r²SCAN+rVV10 run on bare AlN(10-10), surface Al atom (bonded to 3 N, and to Cl of the adsorbate; level with the adsorbate-free surface's top heavy atom) beside reacted SiH2Cl2 (split into ClH2Si (on Al and N) and Cl (on Al)), coverage 1.08 per nm² (remark: other products may be lower) finished: min. Al-N bond distance = 1.84 angstrom, largest bond length d(Al–N) = 1.96 angstrom, Al–Cl bond length to the adsorbate = 2.18 angstrom